HSE06 predicts that Nb$_5$Te$_4$ (I4/m, tetragonal) has a near-Fermi-level density of states (DOS, window half-width ≈ 0.2 eV) of 0.442 states/eV per atom.
HSE12+SOC gives a (001) thin film of Ag$_4$Zr (approximately 14 Å thick, {110} in cubic notation, with gold replacing the outermost silver) a near-Fermi-level density of states (DOS, window half-width ≈ 0.2 eV) of 0.364 states/eV per atom.
LDA predicts that a Pd$_2$Si(110) slab (Fm$\bar{3}$m, cubic) (12.0-Å-thick slab) has a near-Fermi-level density of states (DOS, window half-width ≈ 0.2 eV) of 0.347 states/eV per atom.
HSE06 predicts that a Bi$_2$GaIn$_8$(010) slab (Immm, orthorhombic) (8.0-Å-thick slab) (remark: doubtful) has a near-Fermi-level density of states (DOS, window half-width ≈ 0.2 eV) of 0.370 states/eV per atom.